PBEsol+DMFT run on NbBaAs2 in P63/mmc finished: max. long-lived d moment (PM state) = 0.274 μB, largest instantaneous d-shell magnetic moment = 1.756 μB, mass enhancement factor = 1.170
PBEsol+DMFT run on Hf2Fe7 in C2/m, +3.38% shear strain between [100] and [010] finished: max. long-lived d moment (PM state) = 1.526 μB, largest instantaneous d-shell magnetic moment = 2.252 μB, mass enhancement factor = 2.955
PBEsol+DMFT run on V3TiSSe7 in Pm, fixed TiMo3SSe7 cell finished: max. long-lived d moment (PM state) = 0.697 μB, largest instantaneous d-shell magnetic moment = 1.873 μB, mass enhancement factor = 1.592
PBEsol+DMFT run on GaCu2AuS4 in I-42m, +2% equibiaxial strain in (001) finished: max. long-lived d moment (PM state) = 0.018 μB, largest instantaneous d-shell magnetic moment = 0.414 μB, mass enhancement factor = 1.007
PBEsol+DMFT run on Ni3Pt4Pd in I4/mmm finished: max. long-lived d moment (PM state) = 0.396 μB, largest instantaneous d-shell magnetic moment = 1.072 μB, mass enhancement factor = 1.570
PBEsol+DMFT run on Mn3SO8 in P2 (remark: not the ground state) finished: max. long-lived d moment (PM state) = 3.875 μB, largest instantaneous d-shell magnetic moment = 3.965 μB
PBEsol+DMFT run on Cd2AgV in P4/mmm finished: max. long-lived d moment (PM state) = 3.765 μB, largest instantaneous d-shell magnetic moment = 3.906 μB
PBEsol+DMFT run on CoMg4 in Ibam finished: max. long-lived d moment (PM state) = 0.584 μB, largest instantaneous d-shell magnetic moment = 1.365 μB, mass enhancement factor = 1.987